Calculated properties

crystal	symmetry	system	functional	remark	result
amorphous 3:2:1 indium-gallium-zinc oxide	-	Zn atom (bonded to 5 O; 3.69 Å from the defect) at interstitial H (charge -1; as a hydroxyl; nearest metals In at 2.4 Å, Zn at 2.4 Å, In at 2.5 Å, Ga at 2.6 Å and In at 3.1 Å)	r2SCAN meta-GGA	such values missed their lab check; a learned potential made the glass; metals trap two of the electrons, and in HSE06 such forms are almost never as stable as charge +1	quadrupole coupling C_Q of ⁶⁷Zn 24.2 MHz; field-gradient asymmetry η 0.73
periclase (magnesium oxide)	-	Pd on the Mg site, charge +2, atom: O with 1 Pd at 2.03 Å and 5 Mg at 2.14 to 2.25 Å, 2.0 Å from the defect	r²SCAN ΔSCF	such values missed their lab check	initial-state part of the O 1s shift (relative to the perfect crystal) 2.23 eV
β-silicon nitride	-	pair made of Ti on the Si site and Al on the Si site, charge 0, spin 1/2, about C1 symmetry, nucleus: Si with 4 N at 1.72 to 1.77 Å, 1.77 Å from the atom with the most spin, the lower in isotropic coupling's size of 2 such	PBEsol on HSE06 geometries	the isotropic part lacks core polarization	isotropic ²⁹Si hyperfine coupling a 15.2 MHz; axial ²⁹Si hyperfine coupling b (A∥ = a + 2b) 0.23 MHz
bare Ru(0001) surface	-	band of the up-and-down vibration of H bonded to three Ru (2 modes per cell) at the reacting site after the step SiH2Cl* → SiH2* + Cl* (earlier: SiH2Cl2 dissociates at its bond to Cl), slab model with a cell area of 1.0 nm²	r²SCAN+rVV10	such values missed their lab check in r2SCAN+rVV10; two H had left the Si atom beforehand, which the equation doesn't show; the product may have lower forms	harmonic wavenumber (intensity-weighted mean) 1173 cm-1; harmonic wavenumber with D in place of H 830 cm-1
zinc-blende ZnSe	F-43m	vacancy of Zn next to a vacancy of Zn, in its lowest form at each charge	HSE06 hybrid DFT	the pair may not be bound; not checked against measurements	transition level above valence band (-3/-4) 2.25 eV
hydroxylated wurtzite ZnO(0001), with 5.6 bridging OH per nm²	-	Si atom (bonded to 3 H and N, and to O of the surface; one of 2 alike) of intact adsorbed trisilylamine, coverage 0.92 per nm²	PBEsol ΔSCF on r²SCAN+rVV10 geometries	not checked against measurements; the slab has an unscreened polarization field; at best metastable, as a reacted form is lower; a bond of the surface opens	core-level Si 2p3/2 binding-energy shift (relative to Si bonded to 3 H and N in gaseous SiH3(NSi2H6)) -2.83 eV
gaseous TeMe(NHtBu)	-	name: (tert-butylamido)(methyl)tellurium	ωB97M-V//ωB97X-D3(BJ)	not checked against measurements; the ion is at best metastable	adiabatic ionization energy 7.17 eV
a 5-atom Sn cluster on Si(111), with one CH3 on each top Si atom	-	lowest heaped or upright form	r²SCAN+rVV10	-	shortest Sn-Sn distance within the cluster 2.80 Å; shortest distance to a surface H atom 3.13 Å; net Bader charge on the cluster 0.05 e; net Hirshfeld spin moment on the cluster 0.0 μB; adhesion energy against the free cluster frozen in this shape (positive if bound) 0.47 eV
cubic yttrium oxide	-	pair made of an O interstitial and Zr on the Y site, q = +1, point group C1	HSE06 at r²SCAN's lattice	-	bond length O-O (at the defect) 1.445 Å
bare Co(0001)	-	band of the umbrella of CH3 bonded to C (one mode per cell) at the reacting site after the step EtSH → SEt* + H* (EtSH dissociates at a bond to H), 0.8 nm² cell	rev-vdW-DF2	not checked against measurements; the product may have lower forms	infrared intensity (per cell, field normal to the surface) 0.4 km/mol
hydroxyl-covered monoclinic HfO<sub>2</sub>(001) with a bridging OH density of 7.6 × 10¹⁴ cm⁻²	-	surface Hf atom (bonded to 6 O, and to F of the adsorbate; 1.1 Å below the adsorbate-free surface's top heavy atom) beside intact adsorbed HF, coverage 0.95 × 10¹⁴ cm⁻²	r²SCAN+rVV10	at best metastable, as a reacted form is lower	shortest bond length Hf-O 1.98 Å; longest bond length Hf-O 2.25 Å; bond length Hf-F (to the adsorbate) 2.42 Å
α-alumina	R-3c	pair made of a vacancy on the O sublattice and Zn on the Al site, most favourable atomic arrangement for each defect charge	DD-r²SCAN	the supercell may bias an open shell's anisotropy; not checked against measurements	lowest principal value of the elastic dipole (positive if it expands the crystal) (charge 0) 2.2 eV; middle principal value of the elastic dipole (positive if it expands the crystal) (charge 0) 5.1 eV; highest principal value of the elastic dipole (positive if it expands the crystal) (charge 0) 9.5 eV
one Mo atom adsorbed on two Rh monolayers grown pseudomorphically on Cu(111)	-	-	r²SCAN+rVV10	probably depends on the cell's size; the slab's magnetism may be an artefact; the added element's arrangement is assumed	distance to the nearest Rh atom (at the easiest hop's saddle) 2.36 Å; height above the clean surface's outermost atom (at the easiest hop's saddle) 1.47 Å; Bader charge (at the easiest hop's saddle) 0.80 e; magnitude of its Hirshfeld spin moment (at the easiest hop's saddle) 0.34 μB
aqueous cleavage of the B-O bond of [BF3-OSiH3]⁻ (a cluster model of borosilicate glass) by water (helped by H3PO4)	-	direct reaction in 1 M etchant without forming an adduct, 3 extra explicit solvent waters	ωB97M-V/C-PCM//B3LYP-D4	this method missed its lab check; the change with temperature is unreliable	log10 of the Eyring rate per bond in s⁻¹ (80 °C, 1 mol/L of etchant) -7.0; log10 of the Eyring rate per bond in s⁻¹ (160 °C, 1 mol/L of etchant) -4.8
an O vacancy with added N near the interface of amorphous Al2O3 on monolayer WSe2	-	1.7 Å into the amorphous Al2O3 from interface 1	HSE06+D3(BJ)	one site in one model	net spin moment (charge state 0) 1 μB; length of the N atom's shortest bond, to Al (charge state 0) 1.823 Å; intrinsic atomic orbital (IAO) charge of the N atom (charge state 0) -0.76 e; largest Hirshfeld spin of one atom, on N (charge state 0) 0.74 μB
an adlayer of CH on Al-terminated NiAl(100)	-	1.0 nm² cell	RPBE//rev-vdW-DF2	not checked against measurements	mean formation energy per adsorbate (1.0 per nm², against CH4(g) and H2(g)) 0.89 eV; mean formation energy per adsorbate (4.0 per nm², against CH4(g) and H2(g)) 1.22 eV; mean formation energy per adsorbate (8.0 per nm², against CH4(g) and H2(g)) 1.53 eV; mean formation energy per adsorbate (9.0 per nm², against CH4(g) and H2(g)) 1.59 eV; mean formation energy per adsorbate (10.0 per nm², against CH4(g) and H2(g)) 1.84 eV; mean formation energy per adsorbate (12.1 per nm², against CH4(g) and H2(g)) 2.20 eV
diamond-cubic germanium	Fd-3m	pair made of a substitutional In dopant and a substitutional Ga dopant, total magnetization (μB): 0 for q = 0, 1 for q = -1	DD-r²SCAN	the pair isn't bound at some charges	mass-weighted displacement ΔQ between the charge states (0/-1) 1.63 amu^½ Å; largest displacement of an atom between the charge states (0/-1) 0.09 Å
ordered Mg<sub>0.5</sub>Zn<sub>0.5</sub>Se	P-4m2	Ni on the Mg site, alloy with ordered site occupancies	HSE06 hybrid DFT	less sure for a partly filled d or f shell; the host's gap may be too narrow; this method missed its lab check	transition level above valence band (0/-1) 2.26 eV; transition level below conduction band (0/-1) 0.69 eV
SiH<sub>2</sub>I<sub>2</sub>* → SiHI<sub>2</sub>* + H* on Ni-precovered Ni/Si-terminated NiSi(111) (7.8 Ni/nm²)	-	periodic surface cell of 1.16 square nanometres	r²SCAN+rVV10//rev-vdW-DF2	the same calculation in rev-vdW-DF2 missed its lab check on clean surfaces' barriers; the path may rise further; only an estimate, as no saddle converged; further bonds break past the saddle; the top lies below the separated reactants or products	energy of the transition state relative to the gas-phase reactant -4.21 eV
gas-phase ligand-exchange reaction Hf(CH<sub>3</sub>)<sub>3</sub>I + Al(CH<sub>3</sub>)<sub>3</sub> → Hf(CH<sub>3</sub>)<sub>4</sub> + Al(CH<sub>3</sub>)<sub>2</sub>I	-	-	collision-limit rate theory on PW6B95-D3(BJ)//ωB97X-D3(BJ)	not checked against measurements; no saddle was found, and the real rate may be far lower	log10 of an upper bound on the rate constant in cm³ molecule⁻¹ s⁻¹ (100 °C, high-pressure limit) -15.0; log10 of an upper bound on the rate constant in cm³ molecule⁻¹ s⁻¹ (200 °C, high-pressure limit) -13.7; log10 of an upper bound on the rate constant in cm³ molecule⁻¹ s⁻¹ (300 °C, high-pressure limit) -12.9; log10 of an upper bound on the rate constant in cm³ molecule⁻¹ s⁻¹ (400 °C, high-pressure limit) -12.3
α-cristobalite SiO<sub>2</sub>(101) surface with a coverage of 4.9 Cl/nm²	-	etch step (*O)2SiCl2 + HCl(g) → (*O)SiCl3 + *OH (HCl breaking the Si-O back bond; once the site has reacted with 1 HCl), lateral cell size: 1.63 nm²	HSE06-D3(BJ)//r²SCAN+rVV10 with a CCSD(T) cluster correction	not checked against measurements	adsorption energy before reaction (negative if bound) -0.13 eV; reaction energy (from the separated reactants to the product) 1.05 eV
amorphous 2:1:1 indium-gallium-zinc oxide	-	O atom (of a hydroxyl; neighbours Zn at 2.08 Å (which has 4 O), In at 2.17 Å (6 O), Zn at 2.21 Å (6 O); H at 0.972 Å; 0.97 Å from the defect) at interstitial H (charge +1; as a hydroxyl; nearest metals Zn at 2.5 Å, In at 2.6 Å, Zn at 2.7 Å, Ga at 2.9 Å and Zn at 2.9 Å), 1 eV broadening applied, energy calibrant: measured ZnO peak	LAK with a full core hole on r²SCAN geometries	not checked against measurements; a learned potential made the glass; includes a lasting rearrangement of the glass	peak cross-section of the O K-edge absorption (the only peak) 1.47 Mb
the reaction SiHCH3* → CH3* + SiH* on Co/Si-terminated CoSi2(110)	-	-	optB88-vdW//rev-vdW-DF2	not checked against measurements	reaction energy (each species adsorbed separately) -0.01 eV
Si–Si bond scission by HF<sub>2</sub>⁻ in water for the silicon model cluster Si(SiH<sub>3</sub>)(OH)<sub>2</sub>–SiH<sub>3</sub>	-	etchant 1 mol dm⁻³, 1 additional explicit solvent water, associative mechanism	PBE0-D3(BJ)/SMD//B3LYP-D4	this method missed its lab check; the vibrations don't confirm a saddle; with so few waters the separated reactants lie too high, so the etchant seems too reactive	Gibbs energy of the first transition state relative to the separated reactants (Si-F forms, 25 °C) 46.9 kJ/mol